Simulation summary

Formula; System; Method; N–N bond length at the defect [Å]; ⟨d(B–N)⟩ over 4 N neighbors of the defect B [Å]
hexagonal GaN; B–N complex (B(Ga)–N(i)), charge state +1, Cs symmetry; RPBE at r2SCAN's lattice; 1.277; 1.612